formation of 2 H* from H₂* on Rh(211) carrying 2.2 EtCp groups/nm², A = 1.78 nm² by rev-vdW-DF2 (remark: not checked against measurements; it may split as it lands; the search may have missed a lower arrangement of the layer) -> reaction energy (each species adsorbed separately) -0.88 eV
reaction NiCl2* + Si* → NiCl* + SiCl* on Ni/Si-terminated NiSi(010) (axes b < a < c) by rev-vdW-DF2 (remark: this method puts whole depositions too far uphill) -> reaction energy (each species adsorbed separately) -0.54 eV
cyclo[CCCH₂CH₂CCHCH₂CH](ads) + O(ads) → cyclo[CCCH₂CH₂CCCH₂CH](ads) + OH(ads) on Ir(100) by RPBE//rev-vdW-DF2 (remark: not checked against measurements) -> reaction energy (each species adsorbed separately) -0.58 eV
hydroxylated α-cristobalite SiO₂(101) with 4.9 single silanols per nm², reaction O-Mn(iPr-amd)* + NH3 → O-Mn(NH2)* + HiPr-amd (co-reactant's ligand exchange; following O-H* + Mn(iPr-amd)2 → O-Mn(iPr-amd)* + HiPr-amd; the grafted Mn is bonded to one O and one OH of the surface; iPr-amd = N,N'-diisopropylacetamidinato), surface supercell of 1.63 nm² by rev-vdW-DF2//r2SCAN+rVV10 (remark: not checked against measurements; other bonds change too) -> reaction energy (from the separated reactants to the separated products) -0.11 eV